First-principles data

crystal, theory, remark, "log10 of an upper bound on the rate constant in cm³ molecule⁻¹ s⁻¹ (100 °C, high-pressure limit)", "log10 of an upper bound on the rate constant in cm³ molecule⁻¹ s⁻¹ (200 °C, high-pressure limit)", "log10 of an upper bound on the rate constant in cm³ molecule⁻¹ s⁻¹ (300 °C, high-pressure limit)", "log10 of an upper bound on the rate constant in cm³ molecule⁻¹ s⁻¹ (400 °C, high-pressure limit)"
protolytic elimination of HF from Nb(OH)3F2 + H2O to form Nb(OH)4F in the gas phase, collision-limit rate theory on r²SCAN-D4//ωB97X-D3(BJ), "the same calculation in ωB97M-V missed its lab check on rates; no saddle was found, and the real rate may be far lower", -15.8, -14.5, -13.7, -13.0